Simulation summary

| Compound | Space group | Method | Remark | Energy measured from that of the P-6m2 ordering with an unlike-pair fraction of 50% [meV/atom] |
|---|---|---|---|---|
| HfZrCu₂Ga₂ | P-3m1, no. 164 | rev-vdW-DF2 | doubtful: it includes the strain energy of another functional's geometry | -2.979 |